## orthorhombic ordered TiGe₁.₅Si₀.₅ (100) surface (Pmma), top layer Ti₂Ge₃Si, then Ti₂Ge₃Si
r2SCAN results
outer atoms move out from slab middle (Ti): -0.15 Å
outer atoms move out from slab middle (Si): -0.02 Å

## tetragonal FeAgCa₂O₃Se (102) surface (P4/nmm), top layer a half layer of O, then Fe, a half layer of O and Ca
r2SCAN results
outer atoms move out from slab middle (O): -0.09 Å

## HfV2O7 (Pa-3), (100) surface, ending in O over V
r2SCAN results
outer atoms move out from slab middle (O): -0.14 Å

## monoclinic CuBSe₂ (110) surface (C2/m), top layer a half layer of Cu, then Se
r2SCAN results
outer atoms move out from slab middle (Cu): -1.18 Å

## orthorhombic SnMn₂S₄ (110) surface (Cmmm), top layer a half layer of Mn, then 2 S
r2SCAN results
outer atoms move out from slab middle (Mn): -0.60 Å

## tetragonal Pt₂Pd₂Co (103) surface (I4/mmm), top layer a half layer of Co, then Pt
r2SCAN results
outer atoms move out from slab middle (Co): -0.30 Å

## BaAg2MnV2O8 (P-3), (10-10) surface, ending in AgO (out of AgVO2) over VO (out of AgVO2) and O
r2SCAN+U results
outer atoms move out from slab middle (O): -0.03 Å
outer atoms move out from slab middle (Ag): -0.33 Å

## C14 Re₂Nd (101̄0) surface, top layer Nd₂Re, then 2 Re
r2SCAN results
outer atoms move out from slab middle (Nd): 0.22 Å
outer atoms move out from slab middle (Re): -0.41 Å

## rhombohedral SiAsSe₃ (011̄8) surface (R3̄), top layer Se, then Se, As (out of SiAs), Si (out of SiAs), Se, Se and Se
r2SCAN+rVV10 results
outer atoms move out from slab middle (Se): -0.35 Å

## tetragonal Cu₂ScSi₂ (103) surface (I4/mmm), top layer Cu, then Si
r2SCAN results
outer atoms move out from slab middle (Cu): -0.29 Å

## SmAuAl (Pnma), (001) surface, ending in Sm over Au
r2SCAN results
outer atoms move out from slab middle (Sm): -0.12 Å

## tetragonal Ga₄GeSb₂Te (001) surface (I4̄2m), top layer a half layer of Sb, then 2 Ga
r2SCAN+rVV10 results
outer atoms move out from slab middle (Sb): 0.09 Å